Calculated properties

KCs4CuO2Se (P4/mmm) | MACE-MPA-0 (machine-learned potential) | incompressibility: 21 GPa
Ca2PdPt3 (R-3m) | PET-OMat-S (machine-learned potential) | incompressibility: 117 GPa
Cs2K2CdP2 (R-3m) | PET-MAD-S 1.6 (machine-learned potential) | incompressibility: 17 GPa
Zn2SnSiSbP3 (P1) | PET-MAD-S 1.6 (machine-learned potential) | incompressibility: 66 GPa
B4N3P (Cm) | GFN1-xTB (tight binding) | incompressibility: 293 GPa
MgCdZn2Te3Se (Cm) | PET-OMAD-S (machine-learned potential) | incompressibility: 45 GPa
CdZn2Se2Te (Cmc21) | PET-OMAD-S+D3(BJ) (machine-learned potential) | incompressibility: 59 GPa
RbCsSc2Te4 (P-6m2) | PET-MAD-S 1.6 (machine-learned potential) | incompressibility: 32 GPa
Rb2HgSe (Fm-3m) | vdW-DF | incompressibility: 21 GPa
Co3NiGeSi3 (R3) | DFT-PBEsol | incompressibility: 218 GPa
La2LuAlS6 (R3) | DFT-PBEsol | incompressibility: 57 GPa
Ba3SiS4O (R3m) | MACE-MPA-0 (machine-learned potential) | incompressibility: 43 GPa